When orthorhombic Li2Ba2BiSb in No. 74 (under biaxial strain of +2% in the (001) plane) is calculated with evGW@r2SCAN, the calculated Eg^dir is 0.988 eV. When tetragonal Ba2InO3Br in No. 129 is calculated with r2SCAN, the calculated Eg^dir is 2.950 eV. When La3AsS3 in P21/m (+0.8% uniaxial strain along [001]) is calculated with SCAN0, the calculated Eg^dir is 1.723 eV. We ran PBE0 on rhombohedral GeI3 in No. 148 (at 8 GPa) and found that its calculated Eg^dir is 3.084 eV. When BaLuTe2Br in P4/mmm is calculated with DD-PBE0, the calculated Eg^dir is 1.975 eV. We ran HSE06+D3 on monoclinic C4H4S2 in No. 4 and found that its calculated Eg^dir is 2.918 eV. We ran HSE06 on trigonal La3YLu2O9 in No. 156 (-3% (10-10) biaxial strain, out-of-plane dimension fixed) and found that its calculated Eg^dir is 5.410 eV. When monoclinic Cu4Cd2Ge2SeSTe6 in No. 8 (+3% (001) biaxial strain, out-of-plane dimension fixed) is calculated with HSE06, the calculated Eg^dir is 0.625 eV, the strain energy is 17.54 meV atom⁻¹ and the average in-plane stress (σxx + σyy)/2 (tensile > 0) is 3.233 GPa. We ran M06-2X on C11H20N2S3 in P1 and found that its calculated Eg^dir is 6.062 eV. We ran DD-r2SCANH on CTe2 in P42/mnm and found that its calculated Eg^dir is 2.506 eV. When CaSiF6 in R-3 (+1% uniaxial strain along [0001]) is calculated with r2SCAN (remark: doubtful: it relaxed to a cell whose proportions differ from the given one's by over 8%), the calculated Eg^dir is 8.811 eV. When trigonal MgPb3Sn2S6 in No. 156 is calculated with LAK, the calculated Eg^dir is 0.689 eV. When InGa3Al4As8 in C2 (at 4.5 GPa) is calculated with TM, the calculated Eg^dir is 1.157 eV. We ran HSE06 on Ba2ZrSTe2Se in Immm and found that its calculated Eg^dir is 0.660 eV. When YNbSe4 in I41/a (at 6 GPa) is calculated with HSE06, the calculated Eg^dir is 1.015 eV. When orthorhombic MgScNO in No. 57 (at 1.5 GPa) is calculated with HSE06, the calculated Eg^dir is 2.763 eV.